When the (010) surface of orthorhombic FePt₃Cu₂ (Cmmm, #65) (slab thickness = 17.5 Å) is calculated with HSE, the total magnetic moment per atom is 0.76 μB per atom.